compound & system & theory & average Zn–N bond distance to the ligand ring [Å] & average Zn–O(hydroxide) bond length [Å] & mean Zn–O(aqua) distance [Å] & number of hydrogen bonds accepted from the solute by outer-shell water molecules & number of H-bonds accepted by the solute from the outer waters \\
\hline
[Zn(C$_3$H$_4$N$_2$)$_2$(OH)(H$_2$O)]+ (solvent: water) & tetrahedral, singlet, ligand bound by 2 ring N, protonated at ring N ×2; ligand, in any protonation state: imidazole & B3LYP-D4/C-PCM with 12 explicit outer waters & 2.007 & 1.947 & 2.040 & 4 & 2 \\